r²SCAN+rVV10 run on rubidium niobium chloride Rb2NbCl6 in I4/mmm finished: effective mass of conduction electrons within the a–b plane = 2.5 mₑ, m_e*[001] = 1.4 mₑ
r²SCAN+U+rVV10 run on cesium cobalt chloride CsCo4Cl8 in P3 finished: effective mass of conduction electrons within the a–b plane = 4.6 mₑ, m_e*[001] = 0.75 mₑ